Al on Zn's site next to a vacancy of Zn in zinc-blende ZnS [F-43m] (charge -1, atom: S with 1 Al at 2.21 Å and 2 Zn at 2.31 Å, 2.2 Å from the defect) was studied in PBEsol ΔSCF on r²SCAN geometries (remark: such values missed their lab check, which had only other elements), where its ΔBE(S 2p) vs. defect-free bulk equals -0.67 eV.

The (S_O + Lu_Hf) complex in monoclinic HfO₂ [P2₁/c] (charge +1, on the O site with 3 Hf at 2.04 to 2.14 Å, atom: S with 1 O at 1.72 Å, 3 Hf at 2.51 to 2.67 Å and 1 Lu at 2.69 Å, part of the defect) was studied in HSE06 ΔSCF on r²SCAN geometries (remark: such values missed their lab check, which had only other elements), where its S 2p core-level binding energy shift relative to substitutional S on the O site in charge state 0 equals 2.99 eV.

The (Oᵢ + S_C) complex in 4H-SiC (4H polytype, charge 0, on the C site with 4 Si at 1.89 Å, atom: S with 4 Si at 2.07 to 2.27 Å and 1 O at 2.29 Å, part of the defect) was studied in r²SCAN ΔSCF (remark: such values missed their lab check, which had only other elements), where its S 2p core-level binding energy shift relative to substitutional S on the C site in charge state +2 equals -1.66 eV, its S 2p initial-state CLS vs. S_C (q = +2) equals -1.66 eV and its final-state contribution to the S 2p core-level shift relative to S on the C site in charge state +2 equals 0.00 eV.

Within r²SCAN ΔSCF, the (Vac_W + Vac_S) complex in tungstenite (WS₂) [P6₃/mmc] (2H polytype, at the measured lattice, charge -2, atom: S with 2 W at 2.34 to 2.38 Å, 2.4 Å from the defect) (remark: such values missed their lab check, which had only other elements; the ground state's spin is unsure) is found to have a ΔBE(S 2p) vs. defect-free bulk of -2.08 eV, an initial-state contribution to the S 2p core-level shift relative to the perfect crystal of -1.85 eV and a core-hole screening component of the sulfur 2p XPS chemical shift vs. the defect-free crystal of -0.23 eV.

Within HSE06 ΔSCF on r²SCAN geometries, C on As's site next to S on As's site in zinc-blende GaAs [F-43m] (charge 0, atom: S with 4 Ga at 2.45 to 2.69 Å, part of the defect) (remark: such values missed their lab check, which had only other elements; one k-point can split like atoms by about 0.3 eV) is found to have a S 2p core-level binding energy shift relative to substitutional S on the As site in charge state +1 of -0.39 eV.

Within PBEsol ΔSCF on r²SCAN geometries, the (S_O + N_O) complex in beta-Ga₂O₃ (charge +3, on the O site with 3 Ga at 1.84 to 1.94 Å, atom: S with 1 N at 1.62 Å, 1 O at 1.66 Å and 2 Ga at 2.36 to 2.46 Å, part of the defect) (remark: such values missed their lab check, which had only other elements) is found to have a S 2p core-level binding energy shift relative to substitutional S on the O site in charge state 0 of 4.61 eV.

Li on Ga's site next to S on N's site in wurtzite GaN [P63mc] (charge -1, atom: S with 1 Li at 2.22 Å and 3 Ga at 2.22 to 2.23 Å, part of the defect) was studied in PBEsol ΔSCF on r²SCAN geometries (remark: such values missed their lab check, which had only other elements), where its S 2p core-level binding energy shift relative to substitutional S on the N site in charge state +1 equals -1.31 eV.

Within HSE06 ΔSCF on HSE06+D3(BJ) geometries, an S atom (bonded to 3 Mo at 2.35 to 2.36 Å; 3.1 Å from the defect's centre; 1.5 Å into the monolayer MoS2 from the other interface) at an S vacancy (charge 0; 1.6 Å into the monolayer MoS2 from the interface) in a stack of amorphous Al₂O₃ film on a monolayer of MoS₂ (remark: atoms' shifts narrowly missed their lab check; one small model of the interface) is found to have a S 2p core-level binding-energy shift relative to the mean line inside the defect-free monolayer MoS₂ of 0.04 eV.